Computed values

[HSE06 hybrid DFT] an O vacancy in amorphous In-Mg oxide (In:Mg = 5:1), mean over 5 sites with 4 In around the O site, Fermi level at the conduction band minimum, against ½O2 (remark: a learned potential made the glass; not checked against measurements; some of its traps are shallow in r2SCAN, and may ionise in a larger cell): E_f (q = 0) = 3.24 eV
[DD-PBE0] F_O in a-InGaZnO4 (cooling rate 3 K/ps), at an O site originally bonded to Zn at 2.02 Å, In at 2.07 Å, Zn at 2.10 Å, In at 2.12 Å, Fermi level at the conduction band minimum, against ½F2 and ½O2 (remark: a learned potential made the glass; not checked against measurements; one site in one model; includes a lasting rearrangement of the glass): E_f (q = +1) = -0.73 eV
[HISS] interstitial H near the amorphous Al2O3/β-Ga2O3(-201) interface, 4.3 Å into the β-Ga2O3 from interface 1, bonded to 1 O at charge +1, bonded to 2 Ga at charge -1, Fermi level at the VBM of β-Ga2O3, against H2 molecules (remark: one site in one model; not checked against measurements): E_f (q = +1) = -3.74 eV, E_f (q = -1) = 6.47 eV
[optB88-vdW//rev-vdW-DF2] OOH adsorbed on Mo(110) precovered with 2.3 (EtCp) per nm², 1.75 nm² cell (remark: the same calculation in rev-vdW-DF2 missed its lab check on clean surfaces; includes a transfer of charge that depends on the cell, and is probably overstated; an adsorbed state may be short-lived; only a state on top of the layer, and a chemisorbed one may have been missed): formation energy ΔEf with respect to gaseous H2O and H2 = 4.18 eV
[r2SCAN+rVV10//rev-vdW-DF2] SiH2Cl adsorbed on the Br-precovered (6.5 nm⁻²), Si-terminated (112) surface of tetragonal MoSi2, 1.24 nm² cell (remark: the same calculation in rev-vdW-DF2 missed its lab check on clean surfaces; the surface itself rearranges; the layer rearranges into a higher form than its reference, and a lower one may exist; the layer has a lower arrangement that the search missed): formation energy relative to SiH4(g), HCl(g) and H2(g) = -0.93 eV
[RPBE//rev-vdW-DF2] cyclo-CCHCHCHCHCH adsorbed on Rh(100) (remark: the same calculation in rev-vdW-DF2 missed its lab check): formation energy ΔEf with respect to gaseous CH4 and H2 = 7.14 eV
[rev-vdW-DF2] adsorbed Al(C2H5)3I on the Al/Cu-terminated (001) facet of the η2 phase of CuAl (lattice parameters a > c > b) (remark: this method missed its lab check): ΔEf [Al(s), CH4(g), HI(g), H2(g) reference] = 1.35 eV
[r2SCAN+rVV10//rev-vdW-DF2] SiHF adsorbed on Pt(111) (remark: the same calculation in rev-vdW-DF2 missed its lab check): formation energy relative to HF(g), SiH4(g) and H2(g) = -3.41 eV